Calculated properties

When the step in which adsorbed H₂O and adsorbed F react to give adsorbed HF and adsorbed OH on Mo(110) is calculated with r2SCAN+rVV10//rev-vdW-DF2 (remark: not checked against measurements), the reaction energy (each species adsorbed separately) is 0.30 eV.
When the H-transfer step from adsorbed CH₃OH to the Ru(10-15) surface, CH₃OH* → CH₂OH* + H* is calculated with RPBE//rev-vdW-DF2 (remark: not checked against measurements), the reaction energy (each species adsorbed separately) is -0.26 eV.